Computed values

Within r²SCAN, Sc2Au2SnSi [Pm] is found to have an E_hull of 50 meV/atom, an energy of cohesion of 4.58 eV atom⁻¹, a theoretical density of 8.32 g/cm^3 and a ΔH_f (incl. SOC) of -0.813 eV atom⁻¹.
AcOI [P4/nmm] was studied in r2SCAN+rVV10, where its cell volume per atom equals 27.8 A^3/atom.
triclinic AgMg₂O₆W [P1, no. 1] was studied in r²SCAN, where its minimum W–O interatomic distance equals 1.85 angstrom, its minimum Mg–O interatomic distance equals 1.99 angstrom and its minimum Ag–O interatomic distance equals 2.11 angstrom.
Within r²SCAN, orthorhombic Ge₄Ni₇ [Imm2, no. 44] is found to have an imaginary part of the interband dielectric function at 0.5 eV of 60, an imaginary part of the interband dielectric function at 0.75 eV of 36, an imaginary part of the interband dielectric function at 1 eV of 27, an imaginary part of the interband dielectric function at 1.25 eV of 30, an imaginary part of the interband dielectric function at 1.5 eV of 23 and an imaginary part of the interband dielectric function at 2 eV of 14.
Within r2SCAN+rVV10 shifted to the HSE06 gap, monoclinic BiGaS₆Y₂ [P2₁/m, no. 11] is found to have an index of refraction at 9° to the a-axis for a wavelength of 589 nm of 2.63, a refractive index at 589 nm nearly normal to the ab plane of 2.68 and a n_b(589 nm) of 2.78.
trigonal CaCu₂P₂Sr [P-3m1, no. 164] was studied in r²SCAN, where its shear modulus of elasticity equals 54.6 GPa, its Young's modulus equals 132 GPa, its Poisson's coefficient ν equals 0.21, its theoretical density equals 4.50 g/cm^3, its hydrostatic bulk modulus equals 74.2 GPa and its A^U equals 0.37.
Within r²SCAN, hexagonal Al₃Ca₃CuGe₂ [P-62m, no. 189] is found to have a plasma energy of 2.74 eV, a root mean square (RMS) electron velocity on the Fermi surface of 5.70 ×10⁵ m/s, a ρ_0λ product of 38.7 ×10⁻¹⁶ Ω m², a minimum plasma energy ħω_p of 2.70 eV, a max. plasma freq. of 2.76 eV and an electrical resistivity times electron mean free path (ρ·λ) for transport along the best axis of 35.9 ×10⁻¹⁶ Ω m².
Within r²SCAN, rhombohedral Cr₆S₈U [R-3, no. 148] is found to have an electric field gradient V_zz at Cr of -2.61 ×10²¹ V/m², a chromium electric field gradient (EFG) asymmetry parameter of 0.29, a magnitude of C_Q(Cr) of 9.46 MHz and a highest Cr NQR frequency of 4.80 MHz.
Within r²SCAN, RbK2PdF5 [P4/mbm] is found to have a minimum Pd–F interatomic distance of 1.96 angstrom, a minimum K–F interatomic distance of 2.59 angstrom and a minimum Rb–F interatomic distance of 3.10 angstrom.
monoclinic AgInMgSn [Cm, no. 8] was studied in r²SCAN, where its cell volume per atom equals 24.1 A^3/atom.
Within r²SCAN, cubic Ca₃Rh₄Sn₄ [I-43m, no. 217] is found to have a real permittivity ε′ at 633 nm of 0.65 and an optical dielectric constant (imaginary part, 633 nm) of 14.
Within r2SCAN+rVV10, trigonal AgS₄Ta₂ [P3m1, no. 156] is found to have a calculated band gap with SOC of 0.00 eV.